First-principles data

Q: What does r2SCAN give for tetragonal CaCu$_2$O$_2$ (I4$_1$/amd) (remark: has imaginary modes)?
A: The most negative vibrational frequency of the lattice is -76 cm-1, the highest lattice vibrational frequency is 686 cm-1 and the highest zone-centre LO frequency is 686 cm-1.